Calculated properties

According to r²SCAN, the tetragonal Y$_{5}$Zn$_{4}$Al (001) surface (P4/mmm) (Zn-terminated, with Y and Al beneath) has a vacuum work function of 4.23 eV.